When cubic SrSnO3 (Pm-3m) is calculated with HSE06@PBE, the calculated energy gap is 3.1 eV. When SrSnO3 (orthorhombic perovskite, Pnma) is measured, the band gap is 4.27 eV (indirect).
When ordered GaTe0.75Se0.25 (P-3m1, No. 164) (P-3m1 order with 0% unlike pairs) is calculated with PBE0@PBE, the calculated energy gap is 1.6 eV.
We ran PBE on ZrSiC2 (Pm, No. 6) and found that its calculated energy gap is 0.0 eV.
We ran r2SCAN on Sr2SnTiO6 (P4/mmm, No. 123) (on the lattice of Sr2SnZrO6) and found that its calculated energy gap is 2.1 eV.
When Hf2TiO6 (I4/mmm, No. 139) (at 4 GPa) is calculated with PBEsol, the calculated energy gap is 1.5 eV.
We ran RPBE on RbW2O6 (Fd-3m, No. 227) (+1.6% biaxial strain in the (001) plane) and found that its calculated energy gap is 0.0 eV.
When CSi7 (Cm, No. 8) (+1.5% biaxial strain in the (001) plane) is calculated with PBEsol, the calculated energy gap is 0.0 eV.
We ran PBEsol on B2 nickel monoaluminide (+1.2% uniaxial strain along [001]) and found that its calculated energy gap is 0.0 eV. In experiments on unstrained NiAl (CsCl structure, Pm-3m), the band gap is 0 eV (metallic, no gap).